When BaSr2FeO5 (Immm) is calculated with GGA-PBEsol (remark: doubtful), the formation energy is -2.40 eV per atom. When CuCdAlS3 (Cm) is calculated with HSE, the formation energy is -0.89 eV per atom. When orthorhombic ZrTi3Ta4Ge4 (Amm2) is calculated with PET-OMat-S (machine-learned potential), the formation energy is -0.50 eV per atom. When triclinic Zn6SiGe2O12 (P1) is calculated with r²SCAN, the formation energy is -1.91 eV per atom. When orthorhombic Sr2Ga3 (Fdd2) is calculated with PET-OMat-S (machine-learned potential), the formation energy is -0.40 eV per atom. When monoclinic NaAlAsO4F (C2/c) is calculated with GGA-PBEsol, the formation energy is -2.23 eV per atom. We ran BEEF-vdW on tetragonal TaNb4Ge3 (I4/mcm) (remark: doubtful: it includes the strain energy of another functional's geometry) and found that its formation energy is -0.44 eV per atom. We ran GGA-PBEsol on tetragonal Mn2Fe2PdNi3 (P4/mmm) and found that its formation energy is 0.03 eV per atom. When monoclinic Ba2GeO2S2 (P2_1/m) is calculated with r2SCAN+D3(BJ), the formation energy is -2.28 eV per atom. We ran r²SCAN on monoclinic CdZn4SeS3Te (C2) and found that its formation energy is -0.80 eV per atom. When TaPtSe5 (Cmcm) is calculated with r2SCAN+D3(BJ), the formation energy is -0.60 eV per atom. We ran MACE-MPA-0 (machine-learned potential) on MgNi2AuN (P4/mmm) and found that its formation energy is -0.22 eV per atom. We ran BEEF-vdW on Pt2Cu3Al2 (R3m) (remark: doubtful: it includes the strain energy of another functional's geometry) and found that its formation energy is -0.21 eV per atom. When orthorhombic Pd4Si (Fdd2) is calculated with MACE-MPA-0 (machine-learned potential), the formation energy is -0.42 eV per atom. We ran r²SCAN on MgWO4 (I41/a) and found that its formation energy is -2.55 eV per atom. Measurements on MgWO4 (P2/c) find a formation enthalpy of -345.2 kcal/mol (298 K). We ran SevenNet-l3i5 (machine-learned potential) on tetragonal Cs2Ca2PAs (P4mm) and found that its formation energy is -0.83 eV per atom.